Task: estimate the r2SCAN+U result for MnV3(PO4)6 in P1, No. 1.
Answer: Bader volume averaged over Mn sites 6.5 Å^3, Bader volume averaged over V sites 6.3 Å^3, Bader volume averaged over P sites 2.8 Å^3 and Bader volume averaged over O sites 15.2 Å^3

Q: What does r2SCAN+rVV10 give for LiSrBi in Pnma, No. 62?
A: The Bader volume averaged over Li sites is 4.2 Å^3, the Bader volume averaged over Sr sites is 21.8 Å^3 and the Bader volume averaged over Bi sites is 59.7 Å^3.

Q: What does r²SCAN give for CoSi in C2/m, No. 12?
A: The Bader volume averaged over Co sites is 11.1 Å^3 and the Bader volume averaged over Si sites is 10.1 Å^3.

Q: What does r²SCAN give for Zr2FePtBi2 in I-42d, No. 122?
A: The Bader volume averaged over Zr sites is 15.7 Å^3, the Bader volume averaged over Fe sites is 16.8 Å^3, the Bader volume averaged over Pt sites is 25.4 Å^3 and the Bader volume averaged over Bi sites is 27.3 Å^3.

Q: What does r²SCAN give for Sc3RuRh2Ge3 in Amm2, No. 38?
A: The Bader volume averaged over Sc sites is 10.6 Å^3, the Bader volume averaged over Ru sites is 19.9 Å^3, the Bader volume averaged over Rh sites is 19.9 Å^3 and the Bader volume averaged over Ge sites is 18.6 Å^3.

Q: What does r2SCAN+U give for MnP3O9 in P212121?
A: The Bader volume averaged over Mn sites is 7.9 Å^3, the Bader volume averaged over P sites is 2.8 Å^3 and the Bader volume averaged over O sites is 15.2 Å^3.

Q: What does r²SCAN give for Y3CoAl3 in C2/m, No. 12?
A: The Bader volume averaged over Y sites is 18.1 Å^3, the Bader volume averaged over Co sites is 26.3 Å^3 and the Bader volume averaged over Al sites is 24.9 Å^3.

Q: What does r²SCAN give for CaAc2IrO6 in P21/c, No. 14?
A: The Bader volume averaged over Ca sites is 10.5 Å^3, the Bader volume averaged over Ac sites is 21.2 Å^3, the Bader volume averaged over Ir sites is 12.1 Å^3 and the Bader volume averaged over O sites is 13.1 Å^3.

Task: estimate the r²SCAN result for GaPO4 in I-4, No. 82.
Answer: Bader volume averaged over Ga sites 8.8 Å^3, Bader volume averaged over P sites 2.8 Å^3 and Bader volume averaged over O sites 18.3 Å^3

Q: What does r²SCAN give for LaCuAgSn2 in I-4m2?
A: The Bader volume averaged over La sites is 24.6 Å^3, the Bader volume averaged over Cu sites is 17.5 Å^3, the Bader volume averaged over Ag sites is 21.7 Å^3 and the Bader volume averaged over Sn sites is 26.3 Å^3.

Q: What does r²SCAN give for V2S3 in P-1?
A: The Bader volume averaged over V sites is 9.4 Å^3 and the Bader volume averaged over S sites is 22.4 Å^3.

Task: estimate the r2SCAN+rVV10 result for Rb3Dy2YS6 in C2/m, No. 12.
Answer: Bader volume averaged over Rb sites 27.0 Å^3, Bader volume averaged over Dy sites 15.8 Å^3, Bader volume averaged over Y sites 14.6 Å^3 and Bader volume averaged over S sites 32.6 Å^3

Task: estimate the r²SCAN result for Ca2Zn5Ge3 in P-4m2, No. 115.
Answer: Bader volume averaged over Ca sites 14.7 Å^3, Bader volume averaged over Zn sites 18.8 Å^3 and Bader volume averaged over Ge sites 23.3 Å^3

Task: estimate the r²SCAN result for Sc6MgHf in P4/mmm, No. 123.
Answer: Bader volume averaged over Sc sites 19.7 Å^3, Bader volume averaged over Mg sites 28.9 Å^3 and Bader volume averaged over Hf sites 47.1 Å^3

Task: estimate the r2SCAN+U result for CuNi2F6 in P42/mnm.
Answer: Bader volume averaged over Cu sites 8.8 Å^3, Bader volume averaged over Ni sites 8.8 Å^3 and Bader volume averaged over F sites 12.3 Å^3

Task: estimate the r2SCAN+rVV10 result for C15H10N2S in P-1.
Answer: Bader volume averaged over C sites 10.5 Å^3, Bader volume averaged over H sites 6.2 Å^3, Bader volume averaged over N sites 18.5 Å^3 and Bader volume averaged over S sites 25.1 Å^3

Task: estimate the r2SCAN+rVV10 result for PdSnTe4 in P2/m.
Answer: Bader volume averaged over Pd sites 18.7 Å^3, Bader volume averaged over Sn sites 22.1 Å^3 and Bader volume averaged over Te sites 30.9 Å^3

Task: estimate the r²SCAN result for Ca3Pd4Si2 in C2/m, No. 12.
Answer: Bader volume averaged over Ca sites 14.1 Å^3, Bader volume averaged over Pd sites 26.5 Å^3 and Bader volume averaged over Si sites 18.5 Å^3

Task: estimate the r²SCAN result for HfVSb in I4/mmm, No. 139.
Answer: Bader volume averaged over Hf sites 16.5 Å^3, Bader volume averaged over V sites 13.4 Å^3 and Bader volume averaged over Sb sites 28.0 Å^3

Task: estimate the r²SCAN result for Mg2NiH4 in C2/c, No. 15.
Answer: Bader volume averaged over Mg sites 6.0 Å^3, Bader volume averaged over Ni sites 18.4 Å^3 and Bader volume averaged over H sites 9.0 Å^3

Task: estimate the r2SCAN+rVV10 result for NaSrInBr6 in P-31c.
Answer: Bader volume averaged over Na sites 10.1 Å^3, Bader volume averaged over Sr sites 19.5 Å^3, Bader volume averaged over In sites 15.2 Å^3 and Bader volume averaged over Br sites 40.4 Å^3

Q: What does r²SCAN give for Nb2ZnC in P63/mmc?
A: The Bader volume averaged over Nb sites is 14.1 Å^3, the Bader volume averaged over Zn sites is 18.8 Å^3 and the Bader volume averaged over C sites is 11.2 Å^3.

Q: What does r2SCAN+rVV10 give for C17H16Br2N2 in P-1?
A: The Bader volume averaged over C sites is 9.6 Å^3, the Bader volume averaged over H sites is 6.5 Å^3, the Bader volume averaged over N sites is 11.6 Å^3 and the Bader volume averaged over Br sites is 35.8 Å^3.

Task: estimate the r2SCAN+rVV10 result for Cd2SbAt in I-42d, No. 122.
Answer: Bader volume averaged over Cd sites 28.1 Å^3, Bader volume averaged over Sb sites 42.9 Å^3 and Bader volume averaged over At sites 53.9 Å^3